{"formula": "Ag2CuSO4", "sg": "I4/mmm", "xc": "r2SCAN+D4", "volume [Å3/atom]": 12.7}
{"formula": "hexagonal intermetallic NpAu2", "sg": "No. 191", "xc": "r²SCAN", "volume [Å3/atom]": 22.5}
{"formula": "CsMnCrTe2", "sg": "I-4m2", "xc": "r2SCAN+rVV10", "volume [Å3/atom]": 30.8}
{"formula": "monoclinic Na2SnSe2S", "sg": "No. 9", "xc": "r2SCAN+rVV10", "volume [Å3/atom]": 25.8}